Simulation summary

Q: What does r2SCAN with HSE06 band edges give for vanadium replacing Sc in ordered Sc₀.₁₂₅Al₀.₈₇₅N (Cm, No. 8) (chemically ordered alloy) (remark: such peaks were too low in GaN; this method missed its lab check on levels)?
A: The emission maximum assuming radiative hole capture by a center of charge 0 is 2.21 eV.

Task: estimate the r2SCAN with HSE06 band edges result for Re_Hf in ordered Hf₀.₅Zr₀.₅O₂ (Cmmm, No. 65) (remark: such peaks were too low in GaN).
Answer: luminescence peak if a centre of charge +1 captures an electron radiatively 1.93 eV

Task: estimate the r2SCAN with HSE06 band edges result for P on Al's site in MgAl2O4 spinel (Fd-3m) (remark: such peaks were too low in GaN).
Answer: emission maximum assuming radiative hole capture by a center of charge 0 2.42 eV

Q: What does r2SCAN+rVV10 with HSE06 band edges give for P_Sb in orthorhombic S₃Sb₂ (4c site, 6-fold coordinated by sulfur, average site–S distance 2.84 Å) (remark: such peaks were too low in GaN)?
A: The luminescence peak if a centre of charge +2 captures an electron radiatively is 0.51 eV.